First-principles data

Crystal  System  Method  Remark  ε(-1/-2) − E_VBM, 4H-SiC [eV]
vacancy on the C site near the SiO2-on-4H-SiC(11-20) interface  in 4H-SiC, d = 0.7 Å from interface 1, site CN = 4 (Si)  HISS  one site in one model; includes a wider rearrangement of the stack; the same calculation in HSE06 missed its lab check  3.45